Calculated properties

We ran r2SCAN+rVV10 on the reaction Zn-O + NH3 → Zn-NH2 + H-O of one molecule with one Zn-O bond in Zn₂SiO₄ glass (at one 2.01 Å bond picked for a low transition state and for a low product, with the attacked Zn bonded to 4 O, and the leaving O to 1 Si and 2 Zn at angles of 94° and 143° to the bond, at the transition state) (remark: a learned potential made the glass; other bonds change too; leaves out any barrier to the bond's final parting) and found that its partial charge of the attacked zinc from Bader analysis is 1.33 e, its QTAIM charge of the leaving O atom is -1.48 e, its atoms-in-molecules (AIM) net charge of the molecule's nitrogen is -1.38 e and its transferred-H Bader charge is 0.62 e.

When the reaction Zn-O + H2 → Zn-H + H-O of one molecule with one Zn-O bond in InGaZnO₄ glass (at one 1.99 Å bond picked for a low product, with the attacked Zn bonded to 4 O, and the leaving O to 1 Ga, 1 Zn and 1 In at angles of 100° and 116° to the bond, in the product) is calculated with r2SCAN+rVV10 (remark: a learned potential made the glass; other bonds change too; reducing the cations instead may be far more favourable), the partial charge of the attacked zinc from Bader analysis is 1.20 e, the QTAIM charge of the leaving O atom is -1.27 e, the Bader charge of the molecule's attacking hydrogen is -0.43 e and the transferred-H Bader charge is 0.58 e.